Computed values

r²SCAN+rVV10 run on SrTe2 (space group Pnma) finished: calculated VBM–CBM gap = 0.77 eV
HSE06 run on C17H17NO5 (space group P-1) finished: calculated VBM–CBM gap = 4.08 eV
r2SCAN run on Ga2Au2ZrLa (space group P-6m2) finished: Fermi-level DOS projected onto La 5d orbitals (per eV per La atom) = 1.32, Fermi-level DOS projected onto La 4f orbitals (per eV per La atom) = 0.088, Fermi-level DOS projected onto Zr 4d orbitals (per eV per Zr atom) = 1.14, Fermi-level DOS projected onto Au 5d orbitals (per eV per Au atom) = 0.092, Fermi-level DOS projected onto Ga 4s orbitals (per eV per Ga atom) = 0.022, Fermi-level DOS projected onto Ga 4p orbitals (per eV per Ga atom) = 0.22
r²SCAN+U run on PuTlK2Cl6 (space group P2_1/c) finished: μ_Pu = 4.71 μB
r²SCAN+rVV10 run on CuLaBaTe2Se (space group Cmcm) finished: rate of change of the band gap with pressure = -56.0 meV/GPa, calculated volume deformation potential of the band gap aV = 2.46 eV, calculated derivative of the smallest direct gap with respect to ln V = 0.77 eV, bulk modulus under hydrostatic loading = 44.0 GPa
r²SCAN shifted to the HSE06 gap run on Ag4MnGe2S7 (space group Cc) finished: real part of the refractive index at 589 nm with the electric field 5° off the b axis = 2.71, refractive index at 25° from [001] at a wavelength of 589 nm = 2.72, refractive index at 589 nm in a direction 28° from the a axis = 2.82
r²SCAN+rVV10 run on NiTe2 (space group P63mc) finished: formation enthalpy = -0.23 eV atom⁻¹; vs measured: NiTe2 (P-3m1): formation enthalpy = -21 kcal/mol (298 K)
r2SCAN run on Ru2CoMo (space group P4/mmm) finished: principal EFG component Vzz at the Mo site = -0.71 ×10²¹ V/m², Mo quadrupolar asymmetry parameter ηQ = 0.31, magnitude of the Mo quadrupole coupling constant = 0.376 MHz, Mo NQR frequency ν_NQR (highest line) = 0.111 MHz, principal EFG component Vzz at the Co site = 3.26 ×10²¹ V/m², Co quadrupolar asymmetry parameter ηQ = 0.55
r2SCAN run on Cu3Ba2 (space group R-3m) finished: mean Ba Bader volume = 30.1 Å3, mean Cu Bader volume = 27.8 Å3
r2SCAN run on AgCa2Sr (space group Pnma) finished: magnetic moment = 0.12 Bohr magnetons per atom
r2SCAN run on V3C2 (space group R-3c) finished: average Bader charge of V = 1.24 e, average Bader charge of C = -1.86 e
r2SCAN run on InPd2Mg2 (space group Fdd2) finished: plasma frequency = 4.60 eV, Fermi-surface rms average of vF = 6.48 ×10⁵ m/s, figure of merit ρ0λ = 16.1 ×10⁻¹⁶ Ω m², minimum unscreened plasma frequency = 3.97 eV, maximum plasma frequency = 5.19 eV, resistivity × MFP along the best axis = 13.8 ×10⁻¹⁶ Ω m²